Simulation summary

crystal & system & functional & remark & result \\
\hline
V_O near the interface of m-HfO2 (001) over amorphous SiO2 & 5.9 Å into the monoclinic HfO2 from interface 1, total charge 0, reaction: among the atoms of the O vacancy + H2, a step that breaks Hf-H, Hf-H and Hf-H and forms Hf-H and Hf-H & RPBE & one path at one site in one model; a more direct path may be much lower; not checked against measurements & saddle-point energy relative to the neutral site and H2 at infinite separation -0.30 eV \\
intact Ga–O bond near the amorphous Al2O3/amorphous InGa3Zn2O8 interface & 1.3 Å into the amorphous Al2O3 from interface 1, total charge 0, reaction: among the atoms of Ga-O + H2, a step that breaks H-H and forms O-H and Al-H & HSE06 & one path at one site in one model; a more direct path may be much lower; a higher saddle may be missing; not checked against measurements & saddle-point energy relative to the neutral site and H2 at infinite separation 2.44 eV \\
vacant O site near the boundary between non-crystalline SiO2 and non-crystalline InGaZnO4 (model 2) & 2.1 Å into the amorphous InGaZnO4 from interface 2, total charge 0, reaction: the O vacancy + H2 → 2 H on its cations & RPBE & one path at one site in one model; the H2 is bound to the site; not checked against measurements & saddle-point energy relative to the neutral site and H2 at infinite separation 1.59 eV; EFS relative to neutral site + H2(g) 0.88 eV \\
V_O near the orthorhombic Hf0.5Zr0.5O2(100)/amorphous SiO2 interface & 0.7 Å into the orthorhombic Hf0.5Zr0.5O2 from interface 1, total charge 0, reaction: the O vacancy + H2 → 2 H on its cations & HISS & one path at one site in one model; the H2 is bound to the site; a doubtful saddle; no saddle lies above both ends; more than one step, with one saddle converged; not checked against measurements & saddle-point energy relative to the neutral site and H2 at infinite separation 0.81 eV \\